AlSb (P63/mmc), -2% biaxial strain in the (0001) plane; HSEsol (remark: doubtful); strain energy Es 7.974 meV per atom
InSb-I, +2% uniaxial strain along [110], other dimensions held; PBEsol; strain energy Es 3.060 meV per atom; longitudinal stress in uniaxial tension (+) or compression (−) 1.413 GPa
chalcopyrite ZnSnAs2, +1% biaxial strain in the (001) plane, other dimensions held; r²SCAN; strain energy Es 2.149 meV per atom; mean in-plane normal stress in the tension-positive convention 1.333 GPa
Cs3RbTe2 (P-4m2), -0.75% biaxial strain in the (001) plane; PBEsol; strain energy Es 0.381 meV per atom; mean in-plane normal stress in the tension-positive convention -0.148 GPa
CsRbHCl (R3m), -0.8% biaxial strain in the (0001) plane; WC; strain energy Es 0.411 meV per atom; mean in-plane normal stress in the tension-positive convention -0.155 GPa
CdHg4Se3Te2 (Imm2), +0.8% biaxial strain in the (001) plane; Stillinger-Weber (force field); strain energy Es 0.706 meV per atom; mean in-plane normal stress in the tension-positive convention 0.463 GPa
AlN (F-43m), -1.5% uniaxial strain along [111]; MACE-MPA-0 (machine-learned potential); strain energy Es 3.013 meV per atom; longitudinal stress in uniaxial tension (+) or compression (−) -6.055 GPa
CuPS3 (P42/mnm), +3.6% uniaxial strain along [001], other dimensions held; r²SCAN+D4; strain energy Es 7.803 meV per atom; longitudinal stress in uniaxial tension (+) or compression (−) 3.368 GPa
InAl2N3 (P3m1), +3% uniaxial strain along [0001]; r²SCAN; strain energy Es 12.12 meV per atom; longitudinal stress in uniaxial tension (+) or compression (−) 10.93 GPa
MgZnTe2 (Pmc21), +2.4% biaxial strain in the (100) plane, other dimensions held; PBEsol; strain energy Es 10.39 meV per atom; mean in-plane normal stress in the tension-positive convention 2.158 GPa
InGa2P3 (I-4m2), +2.4% biaxial strain in the (001) plane, other dimensions held; PBEsol+D3; strain energy Es 13.34 meV per atom; mean in-plane normal stress in the tension-positive convention 3.931 GPa
4H-Ge, -0.8% uniaxial strain along [11-20]; r²SCAN; strain energy Es 0.651 meV per atom; longitudinal stress in uniaxial tension (+) or compression (−) -1.154 GPa
tetragonal zircon BiVO4 (I41/amd), +1.6% biaxial strain in the (001) plane; revTPSS; strain energy Es 3.624 meV per atom; mean in-plane normal stress in the tension-positive convention 2.744 GPa
Al3PSb2 (Imm2), +4.5% biaxial strain in the (001) plane, other dimensions held; PET-OMat-S (machine-learned potential); strain energy Es 39.81 meV per atom; mean in-plane normal stress in the tension-positive convention 4.812 GPa
Ge3Si (Pmma), +3% biaxial strain in the (010) plane; GFN1-xTB (tight binding); strain energy Es 16.20 meV per atom; mean in-plane normal stress in the tension-positive convention 3.456 GPa
Ba4Ge3O10 (I4/mmm), +1.5% uniaxial strain along [110]; rigid-ion Morse (force field); strain energy Es 1.973 meV per atom; longitudinal stress in uniaxial tension (+) or compression (−) 3.158 GPa